{"formula": "a-InZnO (In:Zn = 1:3)", "case": "O atom (neighbours Zn at 1.96 Å (which has 4 O), Zn at 1.97 Å (4 O), Zn at 2.02 Å (5 O), Zn at 2.07 Å (5 O); 2.79 Å from the defect) at interstitial H (charge 0; as H on metal; nearest metals Zn at 1.7 Å, Zn at 1.8 Å, Zn at 2.5 Å, Zn at 2.8 Å and Zn at 2.8 Å)", "xc": "HSE06 on r2SCAN geometries", "remark": "a learned potential made the glass; the structure isn't a minimum in HSE06; this form is never the stable one in HSE06", "one-third of the trace of the ¹⁷O hyperfine tensor [MHz]": -13.5, "¹⁷O HFC tensor principal value of least magnitude [MHz]": -0.4, "¹⁷O hyperfine principal value (intermediate in magnitude) [MHz]": -0.4, "largest-magnitude principal value of the ¹⁷O hyperfine tensor [MHz]": -39.6}
{"formula": "InF3(01-12) slab", "case": "reaction In* + 3 F* + SiCl4(g) → In vacancy + InF2Cl(g) + SiFCl3(g) at a top In atom (originally bonded to 6 F), 1.17 nm² cell", "xc": "RPBE//r2SCAN+rVV10", "remark": "r2SCAN+rVV10 missed its lab check on which materials etch", "energy change of the overall reaction per etched atom [eV]": 2.28}